Calculated properties

ordered Hg0.5Zn0.5Se0.5Te0.5 (space group P1, #1), ordering with P1 symmetry, 58% of pairs unlike / AM05 (remark: doubtful: it includes the strain energy of another functional's geometry) / ΔH_f: -0.3 eV/atom
In2CN2O2 (space group P63/mmc, #194) / DFT-PBEsol / c33: 224.9 GPa / c44: 13.18 GPa / ν_H: 0.434 / longitudinal acoustic velocity (polycrystalline average): 5.396 km/s / transverse wave speed c_T in a polycrystalline solid: 1.843 km/s / Debye temperature derived from elastic moduli: 269.0 K
FeCoPt5 (space group R3m), +0.5% uniaxial strain along [0001] / DFT-PBEsol / atomic volume: 14 Å^3/atom
NdPd2Pb2 (space group I4/mmm, #139) / DFT-r2SCAN (remark: not the ground state) / net spin moment: 0.8 Bohr magnetons per atom
CuAgPtNiAl4 (space group Pmmm, #47) / DFT-PBEsol / Debye temperature derived from elastic moduli: 366.6 K
YNbIr2Sb2 (space group Pmn21, #31) / DFT-HSE06 / a-axis length: 4.476 angstrom / b: 8.969 angstrom / unit-cell edge length c: 6.326 angstrom / crystal density: 10.59 g/cc / average nearest-neighbour interatomic distance: 2.626 angstrom
YHgPb (space group P63mc, #186) / DFT-HSE06 / bulk elastic modulus: 56 GPa
USbAsO6, two-dimensional crystal, ε_biax = +1% in plane / HISS / theoretical direct band gap: 4.617 eV
MnB4 (space group Immm, #71), ↑↑↓ spin order / DFT-HSE06 / net spin moment: 0.0 Bohr magnetons per atom
ZnAl2Se4 (space group R-3m, #166) / r²SCAN-L / directional harmonic mean hole mass ⟨1/m_h*⟩⁻¹: 0.742 m0
Y2V2O7 (space group Fd-3m, #227), under an applied pressure of 6 GPa / DFT-r2SCAN / theoretical band gap: 0.0 eV
MnPd5 (space group Amm2, #38) / MACE-MPA-0 (machine-learned potential) / atomic volume: 16 Å^3/atom